## alpha-quartz germanium(IV) oxide, Pt interstitial migration, path: the lowest for long-range travel along one line, charge +2
PBEsol results
remark: a rival form or path lies close; not checked against measurements
lowest principal value of the saddle's elastic dipole less the ground state's orientation average (positive if it expands the crystal): -1.1 eV
middle principal value of the saddle's elastic dipole less the ground state's orientation average (positive if it expands the crystal): 4.1 eV
highest principal value of the saddle's elastic dipole less the ground state's orientation average (positive if it expands the crystal): 4.4 eV

## Au [Fm-3m], Mg migration by the vacancy mechanism, path: the lowest for long-range travel, on Au's site, paired with a vacancy of Au
RPBE results
remark: a rival form or path lies close; the same calculation in PBEsol missed its lab check
lowest principal value of the saddle's elastic dipole less the ground state's orientation average (positive if it expands the crystal): 1.2 eV
middle principal value of the saddle's elastic dipole less the ground state's orientation average (positive if it expands the crystal): 1.6 eV
highest principal value of the saddle's elastic dipole less the ground state's orientation average (positive if it expands the crystal): 5.6 eV

## rocksalt tantalum(IV) carbide, Ta-vacancy-assisted migration of Ta-site Nb, path: the lowest for long-range travel
PBEsol results
remark: a rival form or path lies close; not checked against measurements
lowest principal value of the saddle's elastic dipole less the ground state's orientation average (positive if it expands the crystal): -2.7 eV
middle principal value of the saddle's elastic dipole less the ground state's orientation average (positive if it expands the crystal): 10.0 eV
highest principal value of the saddle's elastic dipole less the ground state's orientation average (positive if it expands the crystal): 35.8 eV

## wurtzite beryllium monoxide [P6₃mc, No. 186], Au interstitial migration, path: the lowest for long-range travel within one plane, charge +1
HSE06 results
remark: a rival form or path lies close; not checked against measurements
lowest principal value of the saddle's elastic dipole less the ground state's orientation average (positive if it expands the crystal): -6.6 eV
middle principal value of the saddle's elastic dipole less the ground state's orientation average (positive if it expands the crystal): 1.3 eV
highest principal value of the saddle's elastic dipole less the ground state's orientation average (positive if it expands the crystal): 13.1 eV

## ferroelectric orthorhombic hafnium(IV) oxide, Cr interstitial migration, path: the lowest for long-range travel along one line, charge 0
PBEsol results
remark: a change of spin could lower the barrier; the supercell may bias an open shell's anisotropy; not checked against measurements
lowest principal value of the saddle's elastic dipole less the ground state's orientation average (positive if it expands the crystal): -2.7 eV
middle principal value of the saddle's elastic dipole less the ground state's orientation average (positive if it expands the crystal): 5.9 eV
highest principal value of the saddle's elastic dipole less the ground state's orientation average (positive if it expands the crystal): 16.2 eV

## cubic gallium monoarsenide, He interstitial migration, path: the lowest for long-range travel, charge 0
PBEsol results
remark: the same calculation in r2SCAN missed its lab check
lowest principal value of the saddle's elastic dipole less the ground state's orientation average (positive if it expands the crystal): -1.8 eV
middle principal value of the saddle's elastic dipole less the ground state's orientation average (positive if it expands the crystal): 2.7 eV
highest principal value of the saddle's elastic dipole less the ground state's orientation average (positive if it expands the crystal): 2.7 eV

## diamond (carbon), C-vacancy-assisted migration of C-site S, path: the lowest for long-range travel, charge 0
PBEsol results
remark: the same calculation in r2SCAN missed its lab check
lowest principal value of the saddle's elastic dipole less the ground state's orientation average (positive if it expands the crystal): -20.9 eV
middle principal value of the saddle's elastic dipole less the ground state's orientation average (positive if it expands the crystal): 23.2 eV
highest principal value of the saddle's elastic dipole less the ground state's orientation average (positive if it expands the crystal): 39.2 eV

## hexagonal lanthanum sesquioxide [P3̄m1, No. 164], B interstitial migration, path: the lowest for long-range travel within one plane, charge -1
r2SCAN results
remark: a change of spin could lower the barrier; a rival form or path lies close; the supercell may bias an open shell's anisotropy; not checked against measurements
lowest principal value of the saddle's elastic dipole less the ground state's orientation average (positive if it expands the crystal): -13.0 eV
middle principal value of the saddle's elastic dipole less the ground state's orientation average (positive if it expands the crystal): -8.5 eV
highest principal value of the saddle's elastic dipole less the ground state's orientation average (positive if it expands the crystal): -3.5 eV

## cubic calcium difluoride, Pt interstitial migration, path: the lowest for long-range travel, charge 0
PBEsol results
remark: a rival form or path lies close; not checked against measurements
lowest principal value of the saddle's elastic dipole less the ground state's orientation average (positive if it expands the crystal): -5.3 eV
middle principal value of the saddle's elastic dipole less the ground state's orientation average (positive if it expands the crystal): 0.7 eV
highest principal value of the saddle's elastic dipole less the ground state's orientation average (positive if it expands the crystal): 2.3 eV